Calculations on a free-standing (110) film of 10 cation layers cut from zinc blende (F-43m) ZnO (indexed on a 4.5 × 4.5 × 4.5 Å cell, 2×2 cell, with 3 HF taken up on each face per 58 Å² cell) with r²SCAN+rVV10 (remark: not checked against measurements) yield a surface formation energy (mean of both faces, relative to the crystal and free HF at 0 K) of -0.17 J m⁻², a total energy minus the energies of bulk wurtzite (B4, P63mc) and isolated HF at 0 K of -13.6 meV per cation, a parent bulk energy referenced to wurtzite (P63mc) of 17.1 meV per cation and an energy of adsorption on the initially bare film, per HF (negative when energetically favoured) of -1.834 eV.
Calculations on the reaction Al(CH3)3Cl* → Al(CH3)2Cl* + CH3* on Ru(0001) with harmonic transition-state theory on r²SCAN+rVV10//rev-vdW-DF2 (remark: the same calculation in rev-vdW-DF2 missed its lab check on barriers) yield a log10 of the reverse rate constant in s⁻¹ at 300 °C, per site at unit coverages of 11.7.
With LAK ΔSCF on r²SCAN geometries, we obtain for an O atom (neighbours Ga at 1.82 Å (which has 4 O), Ga at 1.94 Å (5 O), Ga at 1.96 Å (5 O); 2.17 Å from the defect) at an O vacancy (charge +2; the missing O was bonded to 2 In and 1 Ga; nearest metals Ga at 2.1 Å, In at 2.2 Å, In at 2.4 Å, Ga at 2.9 Å and Ga at 3.4 Å) in amorphous In-Ga oxide (In:Ga = 1:2) (remark: not checked against measurements; a learned potential made the glass; without the cell's charged background, about 0.2 eV higher per unit of positive charge) a ΔBE(O 1s) relative to the O mean in the defect-free film of 0.30 eV.
With rev-vdW-DF2, we obtain for SiHCl2 adsorbed on Ni/Si-terminated NiSi(010) (axes b < a < c) (remark: some starts fell apart, so it may be short-lived) a smallest bond length between Cl of the adsorbate and Ni of the surface of 2.26 Å, a shortest bond from adsorbate Si to surface Si of 2.40 Å, a maximum Cl-Si bond length within the adsorbate of 2.47 Å and a r(Si–H) within the adsorbate of 1.49 Å.
With HSE06, we obtain for the Sn_Hf–N_O complex in monoclinic HfO2 (space group P21/c) (charge +2, spin 1/2, on the O site with 3 Hf at a mean 2.08 Å, about C1 symmetry, nucleus: O with 1 N at 1.39 Å and 3 Hf at 2.25 to 2.28 Å, 1.39 Å from the atom with the most spin) an atomic p spin population ρp (PAW sphere) of 0.081 electrons.
Calculations on gaseous MoO(CH3O)4 with ωB97X-D3(BJ) yield a μ of 3.22 D.
With r2SCAN, we obtain for a regular Si-Si bond with added 2 H near the interface of Si4O5N2 on Si(001) (0.1 Å into the amorphous Si4O5N2 from interface 2) (remark: one site in one model; one charge is only metastable; the passivant doesn't stay bonded at the defect; the defect moves or rebonds away from this site; includes a wider rearrangement of the stack; the same calculation in HSE06 missed its lab check) a trap energy ET − EV for the +1/0 transition, referenced to the Si valence band of -1.13 eV.
Calculations on a Ga atom (with a share of the trapped electrons; neighbours O at 1.88, 1.94 and 2.08 Å; nearest metal Ga at 2.38 Å; 4.11 Å from the defect) at interstitial H (charge -1; as a hydroxyl; nearest metals Ga at 2.4 Å, Ga at 2.5 Å, Ga at 2.9 Å, Ga at 3.0 Å and Ga at 3.2 Å) in amorphous Ga-Zn oxide (Ga:Zn = 5:1) with HSE06 ΔSCF on r²SCAN geometries (remark: not checked against measurements; a learned potential made the glass; metals trap two of the electrons; includes a lasting rearrangement of the glass; without the cell's charged background, about 0.2 eV higher per unit of positive charge) yield a ΔBE(Ga 2p) relative to the Ga mean in the defect-free film of -0.53 eV.
With r2SCAN, we obtain for an In atom (bonded to 6 O; 2.72 Å from the defect) at interstitial H (charge -1; as a hydroxyl; nearest metals Zn at 2.5 Å, In at 2.6 Å, In at 2.7 Å, In at 2.7 Å and In at 2.7 Å) in amorphous InGaZnO4 (cooled at 3 K/ps) (remark: such values missed their lab check, which had only other elements; a learned potential made the glass; metals trap two of the electrons, and in HSE06 such forms are almost never as stable as charge +1; includes a lasting rearrangement of the glass) a C_Q(¹¹⁵In) of -137 MHz and a quadrupole asymmetry parameter η of 0.44.
Calculations on an O atom (bonded to 1 In and 2 Zn; to 2 In and 2 Zn without the defect; 3.00 Å from the defect) at an O vacancy holding one H (charge +1; as H on metal; the missing O was bonded to 1 Ga and 3 Zn; nearest metals Zn at 1.8 Å, Zn at 2.0 Å, Zn at 2.3 Å, Ga at 2.9 Å and Zn at 3.4 Å) in amorphous In-Ga-Zn oxide (In:Ga:Zn = 2:1:3) with HSE06 on r²SCAN geometries (remark: such values missed their lab check; a learned potential made the glass) yield a nuclear quadrupole coupling constant C_Q of ¹⁷O of 2.97 MHz.
Calculations on a Zn atom (bonded to 4 O; 3.36 Å from the defect) at interstitial H (charge -1; as H on metal; nearest metals Ga at 1.7 Å, Zn at 1.7 Å, Ga at 2.6 Å, Zn at 2.9 Å and Zn at 3.3 Å) in a-GaZnO (Ga:Zn = 1:2) with r2SCAN (remark: such values missed their lab check; a learned potential made the glass; usually not the lowest form at this charge) yield a ⁶⁷Zn NMR quadrupolar coupling parameter C_Q of 14.8 MHz and a quadrupole asymmetry parameter η of 0.73.
With PBEsol, we obtain for antisite disorder in VSi2 (space group P6222) (long-range order parameter 0.76, where 1 is ordered and 0 random, begun with parallel moments) a mean absolute local magnetic moment of 0.00 μB and a maximum absolute atomic magnetic moment of 0.01 μB.
Calculations on a suspended (100)-oriented film, 1.18 nm in thickness, of AlMo3 (space group Pm-3n) (9 atomic layers, both faces Al/Mo-terminated, 300 K, current along the less conductive in-plane <100> axis) with RPBE on rescaled r²SCAN geometries (remark: not checked against measurements) yield a width-normalized ballistic conductance of 8.67 G₀/nm, a G_ballistic/A of 0.567 ×10¹⁵ S/m², a per-area ballistic conductance ratio (G/A)/(G/A)_bulk of 1.01 and a conductivity ratio σ/σ_bulk assuming equal, constant relaxation times of 0.714.
Calculations on the reaction H2* → 2 H* on Co/Si-terminated CoSi(100) precovered with 8.5 Cl per nm² (1.17 nm² cell) with harmonic transition-state theory on optB88-vdW//rev-vdW-DF2 (remark: the same calculation in rev-vdW-DF2 missed its lab check on clean surfaces' barriers; the surface itself rearranges) yield a lg(k_fwd/s⁻¹) at 200 °C of 10.0, a lg(k_fwd/s⁻¹) at 300 °C of 10.5, a lg(k_fwd/s⁻¹) at 400 °C of 10.9 and a log10 of the reverse rate constant in s⁻¹ at 300 °C, per site at unit coverages of 11.5.
With PBEsol ΔSCF on r²SCAN geometries, we obtain for the Cu_i–Ga_Si complex in alpha-quartz O2Si (space group P3221) (charge 0, atom: Cu with 4 O at 1.98 to 2.41 Å, part of the defect) (remark: such values missed their lab check, which had only other elements) a Cu 2p BE shift referenced to the Cu_i defect with charge +1 of -1.56 eV.
Calculations on Mo(NH3)I2* → Mo(NH2)I2* + H* on the Mo/N-terminated β-Mo2N(001) surface with harmonic transition-state theory on RPBE//rev-vdW-DF2 (remark: the program warned about an electronic state; the barrier may be too low, as DFT didn't follow the whole path) yield a log10 of the reverse rate constant in s⁻¹ at 300 °C, per site at unit coverages of -0.3.
Calculations on Ar bound to a monovacancy in Al (space group Fm-3m) (Ar next to 12 Al, including the vacancy's formation, Ar taken from Ar gas) with r²SCAN+rVV10 on rescaled r²SCAN geometries (remark: not checked against measurements) yield an energy of solution ΔE_sol (ZPE not included) of 5.27 eV and an E_sol incl. r2SCAN ZPE of 5.31 eV.
Calculations on Pd migration by the vacancy mechanism in RuSi (space group Pm-3m) (on Si's site, paired with a vacancy of Si) with PBEsol on r²SCAN geometries (remark: not checked against measurements; may not be converged with the cell's size) yield an impurity–vacancy binding energy (positive if attractive) of -0.15 eV.
With ωB97M-V//ωB97X-D3(BJ), we obtain for the gas-phase dissociation Co(NH2)(iPr-amd) → Co(iPr-amd) + NH2 (iPr-amd: N,N'-diisopropylacetamidinato) (remark: not checked against measurements) a bond dissociation energy at 0 K of 3.65 eV.
Calculations on a free-standing (011) slab of polar orthorhombic (Pca21) ZrO2 with 6 cation layers (polar axis c, with 3 H2O taken up on each face and 1 × (H⁺ taken off on the positive face and H⁺ added on the negative face) per 38 Å² cell) with HSE06 on r²SCAN+rVV10 geometries (remark: not checked against measurements; the bare film is only metastable; some molecules are loosely bound and turn easily; sensitive to the arrangement of H) yield an ionisation energy change ΔIE from the bare film (bulk band-edge reference, two-face average) of 0.00 eV.
Calculations on the homogeneous gas-phase protolytic reaction between Ir(OH)2F4 and H2O producing Ir(OH)3F3 and HF with transition-state theory with Eckart tunneling on r²SCAN-D4//ωB97X-D3(BJ) (remark: the same calculation in ωB97M-V missed its lab check on rates; strong spin-orbit coupling is left out) yield a log10 of the bimolecular rate constant in cm³/(molecule·s) at 100 °C (high-pressure limit) of -36.2, a log10 of the bimolecular rate constant in cm³/(molecule·s) at 200 °C (high-pressure limit) of -31.2, a log10 of the bimolecular rate constant in cm³/(molecule·s) at 300 °C (high-pressure limit) of -27.9 and a log10 of the bimolecular rate constant in cm³/(molecule·s) at 400 °C (high-pressure limit) of -25.6.
Calculations on one impact of a neutral 25 eV Xe atom on pristine Mo(110) (incident along the normal, aimed at a point 0.1 Å from the highest Mo atom, on a line that passes 0.10 Å from Mo at the top and 1.47 Å from Mo 2.1 Å below the top, slab at 0 K) with r²SCAN molecular dynamics (remark: the total energy wasn't well conserved; one trajectory, not a mean) yield a max. recoil energy (target Mo atoms) of 16.54 eV.
With RPBE//rev-vdW-DF2, we obtain for the reaction SiHCl3* → SiHCl2* + Cl* on Si-terminated MnP-type RhSi(011) (axes b < a < c) precovered with 3.8 CH2CHCH2 per nm² (1.58 nm² cell) (remark: the layer has a lower arrangement that the search missed; the layer rearranges into a higher form than its reference, and a lower one may exist; any barrier to entering the layer is left out; the saddle is mainly another motion than the bond's breaking; further bonds break past the saddle) an ETS − E(gas-phase reactant) of 0.91 eV.
With r²SCAN+rVV10, we obtain for the reaction (O)2AlEt* + H2O → (O)2Al(OH)* + C2H6 (co-reactant's ligand exchange; following O-H* + AlEt3 → O-AlEt2* + C2H6 and then O-H* + O-AlEt2* → (O)2AlEt* + C2H6; the grafted Al is bonded to two O and one OH of the surface) on α-Al2O3(0001), hydroxylated, 15.3 bridging OH groups/nm² (1.37 nm² cell) a formed Al-O bond length in the final state (FS) of 1.73 Å and a formed H-O bond length in the final state (FS) of 0.97 Å.
With PBEsol on r²SCAN+rVV10 geometries, we obtain for an orthorhombic (Pca2_1) ZrO2(001) ferroelectric capacitor with Ti-terminated TiN(111) electrodes at zero bias (8 cation planes thick, rock-salt TiN strained to fit the film, abrupt single-domain model, polarization counted from cubic fluorite, with 1/2 F added for each outermost cation at its top interface) (remark: not checked against measurements; a band edge is near the Fermi level in r2SCAN+rVV10, so carriers may spill into the film; electrons in the film probably pin an interface's barrier; such voltages were far off in lab checks, mostly with the wrong sign) a built-in potential Vbi (n-type Schottky barrier at the top electrode minus that at the bottom, at D = 0) of 0.19 V.
Calculations on an O atom (bonded to 1 In and 2 Ga; 3.11 Å from the defect) at an O vacancy (charge +2; the missing O was bonded to 3 In and 1 Zn; nearest metals Zn at 2.0 Å, In at 2.2 Å, In at 2.6 Å, Zn at 2.8 Å and In at 3.2 Å) in amorphous 2:1:2 indium-gallium-zinc oxide with HSE06 on r²SCAN geometries (remark: such values missed their lab check; a learned potential made the glass) yield a nuclear quadrupole coupling constant C_Q of ¹⁷O of 4.91 MHz.
Calculations on Ni on Si's site near the interface of pseudomorphic Si0.75Ge0.25 on Si(001) (2.1 Å into the Si0.75Ge0.25 from interface 1, at a site bonded to 4 Si) with HSE06 (remark: one site in one model) yield a total spin magnetization in charge state 0 of 0.00 μB, a d_min of the Ni atom (bond to Si, q = 0) of 2.241 Å and an intrinsic atomic orbital charge, Ni atom, q = 0 of 0.37 e.
Calculations on the gas-phase ion-pair formation e⁻ + SnCl3(OMe) → SnCl3⁻ + OCH3⁺ (rearranged) + e⁻ with CCSD(T)//ωB97X-D3(BJ) (remark: not checked against measurements) yield a thermodynamic energy threshold E_thr at 0 K of 6.23 eV.
With r²SCAN on PBEsol geometries, we obtain for Si lattice sites left vacant at random in Co2Si (space group Pnma) (6.2 per 100 lattice sites, or 19% of the Si sites, begun with parallel moments) (remark: any ferromagnetism of this host is weak, and may not be real; not fully relaxed; this functional tends to overestimate metals' moments) a g(EF), electronic density of states per atom at the Fermi level of 0.68 states/(eV atom).
With r2SCAN, we obtain for cleavage on the (0001) plane of GeTe (space group R3m) (polar rhombohedral structure, cut between atomic planes 2.24 Å apart, with Ge outermost on one side and Te on the other) (remark: on a k-mesh that may miss the band edges) a calculated band gap at a rigid opening of 0.15 Å of 0.74 eV, a calculated band gap at a rigid opening of 0.3 Å of 0.72 eV, a calculated band gap at a rigid opening of 0.45 Å of 0.69 eV, a calculated band gap at a rigid opening of 0.6 Å of 0.65 eV, a calculated band gap at a rigid opening of 0.66 Å of 0.63 eV and a calculated band gap at a rigid opening of 0.8 Å of 0.59 eV.
With HISS, we obtain for the N_i–Fe_Ga complex in GaN (net spin 4 μB at charge 0 and 3 μB at charge -1) (remark: such values missed their lab check) a structural relaxation energy of the q = 0 state from the atomic positions of the q = -1 state of 0.52 eV, a S (q = 0, from the q = -1 geometry) of 12, a ħω_eff, charge state q = 0, along the 0/-1 configuration coordinate of 37 meV, a structural relaxation energy of the q = -1 state from the atomic positions of the q = 0 state of 0.52 eV, a S (q = -1, from the q = 0 geometry) of 11 and a ħω_eff, charge state q = -1, along the 0/-1 configuration coordinate of 39 meV.
With harmonic transition-state theory on RPBE//rev-vdW-DF2, we obtain for the reaction Rh(EtCp)(chd)* → Rh(cyclo[CH2CHCHCHCHCH])(EtCp)* + H* on Rh(211) precovered with 7.9 O per nm² (1.78 nm² cell, chd: 1,3-cyclohexadiene) (remark: the layer rearranges into a higher form than its reference, and a lower one may exist; an adsorbate's ring lies on the surface, and has nearly left its metal; may be too fast, as any rise to the separated fragments isn't counted; the reactant is unbound in this method, so this means little) a lg(k_fwd/s⁻¹) at 200 °C of -0.7, a lg(k_fwd/s⁻¹) at 300 °C of 1.7 and a lg(k_fwd/s⁻¹) at 400 °C of 3.4.